a Mo₂C(010) slab (Pnnm) (5.2-Å-thick slab) was studied in r2SCAN, where its surface energy equals 3.1 J/m². A two-dimensional crystal of In₃Ga₃STe₅ was studied in sX-LDA (remark: doubtful), where its ionization potential equals 5.7 eV. an Ir₈Pt(101) slab (I4/mmm) (3.5-Å-thick slab) was studied in r2SCAN, where its work function equals 5.2 eV. A two-dimensional crystal of In₂ZrI₆ (R3̄) (number of layers: 4) was studied in rVV10, where its ionization potential equals 5.7 eV. Within r2SCAN, V(Ag)⁰ in Li₂CaAg₂As₂ (R3̄m) (28-atom host supercell, chemical potentials taken from the elemental phases) is found to have a defect formation energy of 0.3 eV. Ge substituting for Si in SiS2 (P21/c) (1 in 12) was studied in r2SCAN+D3(BJ)-ATM, where its computed widest gap near the Fermi level equals 3.296 eV and its computed gap between filled and empty levels equals 3.296 eV. The (11-20) surface of MgNi4P2 (R-3m) (9.4 Å film) was studied in r2SCAN+rVV10, where its work function equals 4.8 eV. Within WC, an Y₂PtAg(110) slab (P4/mmm) (5.0-Å-thick slab) (remark: doubtful) is found to have a density of states within about 0.2 eV of the Fermi level of 0.882 states/eV per atom.